Computed values

Formula & Case & Functional & Remark & Result \\
\hline
the reaction MoHCp(CO)3* + O* → MoHCp(CO)2* + CO2* on Mo(110) & - & r²SCAN+rVV10//rev-vdW-DF2 & this method puts whole depositions too far uphill & ΔE_r (each adsorbed species calculated separately) 0.84 eV \\
B at the Σ3 (111)[1-10] symmetric tilt grain boundary (coherent twin) in fcc Cu & interstitial, 3.01 solute atoms per nm² & r2SCAN & the solute's site lies off the boundary plane & minimum B–Cu separation 1.94 Å; Bader charge of the B solute -0.26 e; expansion normal to the boundary relative to the clean boundary 0.22 Å \\
hydroxylated α-Al2O3(0001) surface with 15.3 bridging OH groups per nm² & F atom (in C2F3O2; bonded to C; accepting an H bond from O; one of 3 alike) of the adsorbed product of the step OH* + CF3COOH → O2CCF3* + H2O, coverage 0.73 per nm² & r²SCAN ΔSCF on r²SCAN+rVV10 geometries & not checked against measurements; the product may have lower forms & E_B(F 1s) − E_B(F 1s, F bonded to C in CF3COOH gas) -2.05 eV; initial-state contribution to the F 1s core-level shift relative to F bonded to C in gas-phase CF3COOH -0.91 eV; final-state relaxation contribution to the F 1s chemical shift from fluorine bonded to carbon in the free CF3COOH molecule -1.14 eV \\
isolated Sb⁰–I⁰ atom pair & lowest electronic state found, relative to the separate atoms & scalar-relativistic CCSD(T) & not checked against measurements & interatomic potential at 2.4 Å -1.488 eV \\
wurtzite ZnO & oxygen-site fluorine (F_O), charge +1, atom: Zn with 3 O at 1.92 to 1.93 Å and 1 F at 2.17 Å, 2.2 Å from the defect & r2SCAN & - & Zn Bader charge q (ground state) 1.28 e; defect-induced change in the Bader charge on zinc 0.01 e \\
gas-phase reaction PH2(tBu) + HF → PH(tBu)F + H2 & - & transition-state theory on ωB97M-V//PBE0-D3(BJ) & not checked against measurements; the barrier from the reactants' complex may be much higher & log10 of the pseudo-first-order rate constant in s⁻¹ at 100 Pa of co-reactant and 200 °C -22.8; log10 of the pseudo-first-order rate constant in s⁻¹ at 100 Pa of co-reactant and 300 °C -18.3; log10 of the pseudo-first-order rate constant in s⁻¹ at 100 Pa of co-reactant and 400 °C -15.1 \\
the reaction CCHCHCHC* → CHCHCHC* + C* on Si-terminated Mo3Si(110) & - & rev-vdW-DF2 & this method missed its lab check; the barrier may be too low, as DFT didn't follow the whole path & intrinsic activation energy of the surface step, from the adsorbed reactant 1.53 eV \\
a-InGaZnO (In:Ga:Zn = 1:2:1) & O atom (bonded to 1 In and 2 Ga; 3.37 Å from the defect) at interstitial H (charge -1; as a hydroxyl; nearest metals In at 2.5 Å, In at 2.6 Å, In at 2.6 Å, Ga at 2.9 Å and In at 3.0 Å) & r2SCAN & such values missed their lab check; a learned potential made the glass; it may ionize in a larger cell; metals trap two of the electrons, and in HSE06 such forms are almost never as stable as charge +1; includes a lasting rearrangement of the glass & ¹⁷O quadrupole coupling constant (C_Q) -4.29 MHz; EFG asymmetry parameter η 0.87 \\
Cu2O(100) with 5.6 bridging OH per nm² (a model of copper's native oxide) & bis(ethylcyclopentadienyl)ruthenium adsorbed on a full inhibitor layer of butylphosphonic acid (bound by BuPO3H2 + OH* → PC4H10O3* + H2O; 5.6 per nm²), less one molecule per cell,, 1.43 nm² cell & HSE06-D3(BJ)//r²SCAN+rVV10 & not checked against measurements; the reference layer relaxed to a lower form & E_ads of the molecule (negative = bound) -0.71 eV \\
isolated As⁰–Hg⁰ atom pair & lowest electronic state found, relative to the separate atoms & scalar-relativistic Hartree-Fock & not checked against measurements & interatomic potential at 2.4 Å 0.952 eV; interatomic potential at 2.6 Å 0.574 eV; interatomic potential at 2.8 Å 0.393 eV \\
gas-phase dissociation SiF2(OiPr) → SiF(OiPr) + F & - & B2GP-PLYP-D3(BJ)//ωB97X-D3(BJ) & not checked against measurements & bond dissociation energy (BDE) at 0 K 4.51 eV \\
a-InGaZnO (In:Ga:Zn = 1:1:2) & O atom (bonded to 2 In and 2 Zn; 3.17 Å from the defect) at an O vacancy (charge 0; the missing O was bonded to 2 In and 2 Zn; nearest metals Zn at 1.7 Å, In at 1.7 Å, In at 2.3 Å, Zn at 3.0 Å and Ga at 3.5 Å) & LAK on r²SCAN geometries & such values missed their lab check; a learned potential made the glass; the structure isn't a minimum in HSE06 & ¹⁷O quadrupole coupling constant (C_Q) -2.15 MHz \\